Simulation summary

rhombohedral CdZn$_{4}$S$_{5}$ in No. 160 (biaxially strained by -2.4% in the (10-10) plane) was studied in PBEsol, where its c-axis length equals 46.44 Å, its crystallographic density D$_{x}$ equals 4.492 g/cm^3, its mean NN distance equals 2.311 Å, its smallest first-neighbour distance of zinc equals 2.286 Å, its maximum first-shell Zn–neighbour separation r$_{max}$ equals 2.340 Å and its lattice strain perpendicular to the (10-10) planes equals 2.278 %. Within PBEsol, NaMg14Nb in P-6m2 (-1.5% biaxial strain in the (11-20) plane) is found to have a c-axis length of 10.00 Å, a crystallographic density D$_{x}$ of 2.162 g/cm^3, a mean NN distance of 3.042 Å, a smallest first-neighbour distance of niobium of 2.982 Å, a maximum first-shell Nb–neighbour separation r$_{max}$ of 3.238 Å and a lattice strain perpendicular to the (11-20) planes of 2.121 %. tetragonal Al$_{3}$PAs$_{2}$ in No. 119 (uniaxial strain ∥ [100]: +2.25%) was studied in LDA, where its c-axis length equals 16.51 Å, its crystallographic density D$_{x}$ equals 3.309 g/cm^3, its mean NN distance equals 2.410 Å, its smallest first-neighbour distance of aluminum equals 2.378 Å, its maximum first-shell Al–neighbour separation r$_{max}$ equals 2.450 Å and its mean transverse strain ε$_{trans}$ equals -0.605 %. Within r²SCAN+rVV10, Pb2Ga2Te5 in P-3m1 (remark: doubtful: two programs disagree under rev-vdW-DF2) is found to have a c-axis length of 17.66 Å. RuCoNiSi6 in P3m1 (+0.5% biaxial strain in the (10-10) plane) was studied in PBEsol, where its c-axis length equals 9.647 Å, its crystallographic density D$_{x}$ equals 5.324 g/cm^3, its mean NN distance equals 2.313 Å, its smallest first-neighbour distance of silicon equals 2.263 Å, its maximum first-shell Si–neighbour separation r$_{max}$ equals 2.978 Å and its lattice strain perpendicular to the (10-10) planes equals -0.615 %. Within r²SCAN, tetragonal Cs$_{2}$CdPbBr$_{6}$ in No. 123 (biaxially strained by -1.5% in the (100) plane) is found to have a c-axis length of 11.17 Å, a crystallographic density D$_{x}$ of 4.746 g/cm^3, a mean NN distance of 3.010 Å, a smallest first-neighbour distance of cadmium of 2.642 Å, a maximum first-shell Cd–neighbour separation r$_{max}$ of 2.919 Å and a lattice strain perpendicular to the (100) planes of 0.641 %. TlInSSe in P4/mmm (+1.2% biaxial strain in the (100) plane) was studied in PBE, where its c-axis length equals 5.919 Å, its crystallographic density D$_{x}$ equals 6.914 g/cm^3, its mean NN distance equals 2.955 Å, its smallest first-neighbour distance of selenium equals 2.955 Å, its maximum first-shell Se–neighbour separation r$_{max}$ equals 2.959 Å and its lattice strain perpendicular to the (100) planes equals -1.260 %. Within PBE, tetragonal Ti$_{4}$Co$_{5}$Ni in No. 123 (uniaxial strain ∥ [100]: +1.6%) is found to have a c-axis length of 14.05 Å, a crystallographic density D$_{x}$ of 7.097 g/cm^3, a mean NN distance of 2.530 Å, a smallest first-neighbour distance of cobalt of 2.476 Å, a maximum first-shell Co–neighbour separation r$_{max}$ of 3.050 Å and a mean transverse strain ε$_{trans}$ of -0.641 %.